Calculated properties

Calculations on Pd2As (P31m) with DFT (PBEsol) yield a density of electronic states g(E) within roughly 0.4 eV on either side of the Fermi level of 0.512 states/eV per atom.
Calculations on V substituting for W (next to 2 Re and 6 W) in W6Re (C2/m) (16.7% V) with r2SCAN+rVV10 yield a density of electronic states g(E) within roughly 0.4 eV on either side of the Fermi level of 0.482 states/eV per atom.
With DFT (r2SCAN), we obtain for CaSi2 (calcium disilicide) (Fddd) (remark: doubtful) a density of electronic states g(E) within roughly 0.4 eV on either side of the Fermi level of 0.249 states/eV per atom.
With DFT (r2SCAN), we obtain for Co substituting for Ru in LaRu4P12 (Im-3) (1 in 8) a density of electronic states g(E) within roughly 0.4 eV on either side of the Fermi level of 0.170 states/eV per atom.
With DFT (PBEsol), we obtain for Zr2Ti2CN3 (R3m) a density of electronic states g(E) within roughly 0.4 eV on either side of the Fermi level of 0.336 states/eV per atom.
Calculations on C on the N site (C(N)) (site 2 of 4) in Hf3Nb5N8 (Pmm2) (1/16 substitution) with DFT (r2SCAN) yield a density of electronic states g(E) within roughly 0.4 eV on either side of the Fermi level of 0.307 states/eV per atom.
With LAK, we obtain for Bi on the As site (Bi(As)) in Ag3AsS4 (silver thioarsenate) (P-43m) (1/4 substitution) (remark: doubtful) a density of electronic states g(E) within roughly 0.4 eV on either side of the Fermi level of 0.276 states/eV per atom.
With PBE+D3(BJ), we obtain for Ge5S7Se3 (P3m1) a density of electronic states g(E) within roughly 0.4 eV on either side of the Fermi level of 0.159 states/eV per atom.
Calculations on PdIn (P4/mmm) (biaxially strained by +1% in the (001) plane) with DFT (PBE) yield a density of electronic states g(E) within roughly 0.4 eV on either side of the Fermi level of 0.368 states/eV per atom.
Calculations on a neutral C interstitial in PdCrO2 (R-3m) (28-atom cell) with DFT (PBE) (remark: not the ground state) yield a density of electronic states g(E) within roughly 0.4 eV on either side of the Fermi level of 0.341 states/eV per atom, a spin polarization ratio near the Fermi energy of 35.32 %, a net spin magnetic moment per cell of 19.73 μ_B and a largest local magnetic moment (spin contribution) of 2.752 μ_B.
Calculations on N on the C site (N(C)) in TiTaC2 (R-3m) (1/14 substitution) with DFT (PBEsol) yield a density of electronic states g(E) within roughly 0.4 eV on either side of the Fermi level of 0.299 states/eV per atom.
With r2SCAN+SOC, we obtain for Mo6C5 (C2/m) a density of electronic states g(E) within roughly 0.4 eV on either side of the Fermi level of 0.557 states/eV per atom.
With DFT (PBEsol), we obtain for Al on the Sn site (Al(Sn)) in hexagonal Ni3Sn (1/6 substitution) a density of electronic states g(E) within roughly 0.4 eV on either side of the Fermi level of 0.758 states/eV per atom.
With DFT-LDA, we obtain for WSnSe4 (P-6m2) (remark: doubtful: the average over energy may be far from the value at the Fermi level itself, and can even change the other way) a density of electronic states g(E) within roughly 0.4 eV on either side of the Fermi level of 0.304 states/eV per atom.
With MS2, we obtain for Al on the Ga site (Al(Ga)) in LaPt3Ga2 (P6/mmm) (dopant: Al, 25%) (remark: doubtful) a density of electronic states g(E) within roughly 0.4 eV on either side of the Fermi level of 0.455 states/eV per atom.
Calculations on neutral Y on the Pd site (Y(Pd)) (site 2 of 3) in Y3Pd4 (R-3) (28-atom supercell) with AM05 yield a density of electronic states g(E) within roughly 0.4 eV on either side of the Fermi level of 0.591 states/eV per atom.
With DFT (PBEsol), we obtain for a neutral Cu vacancy (V(Cu)) in CoCu2Al (R-3m) (36-atom supercell) a density of electronic states g(E) within roughly 0.4 eV on either side of the Fermi level of 0.698 states/eV per atom, a spin polarization ratio near the Fermi energy of -46.94 %, a net spin magnetic moment per cell of 14.57 μ_B and a largest local magnetic moment (spin contribution) of 1.703 μ_B.
Calculations on a neutral P interstitial (P(i)) in SnP3 (tin triphosphide) (R-3m) (32-atom supercell) with DFT (PBE) yield a density of electronic states g(E) within roughly 0.4 eV on either side of the Fermi level of 0.256 states/eV per atom.
Calculations on neutral Si on the Sn site (Si(Sn)) (next to 3 Ge and 1 Si) in ordered Sn0.5Ge0.25Si0.25 (P3m1) (32-atom supercell) with DFT (r2SCAN) yield a density of electronic states g(E) within roughly 0.4 eV on either side of the Fermi level of 0.135 states/eV per atom.
With DFT-LDA, we obtain for Al2B3N2P3 (Cm) a density of electronic states g(E) within roughly 0.4 eV on either side of the Fermi level of 0.121 states/eV per atom.
With DFT-LDA, we obtain for IrPt2PdSi4 (Pm) a density of electronic states g(E) within roughly 0.4 eV on either side of the Fermi level of 0.225 states/eV per atom.
Calculations on TaNb2CN2 (P3m1) with DFT (PBE) yield a density of electronic states g(E) within roughly 0.4 eV on either side of the Fermi level of 0.393 states/eV per atom.
Calculations on a neutral Co vacancy (V(Co)) (8-fold site) in Fe2Co3 (I4/mmm) (25-atom supercell) with rSCAN yield a density of electronic states g(E) within roughly 0.4 eV on either side of the Fermi level of 0.480 states/eV per atom, a spin polarization ratio near the Fermi energy of -44.09 %, a net spin magnetic moment per cell of 53.86 μ_B and a largest local magnetic moment (spin contribution) of 2.988 μ_B.
Calculations on S on the I site (S(I)) in La2Al2I (P6_3/mmc) (dopant: S, 12.5%) with DFT (PBEsol) yield a density of electronic states g(E) within roughly 0.4 eV on either side of the Fermi level of 0.484 states/eV per atom.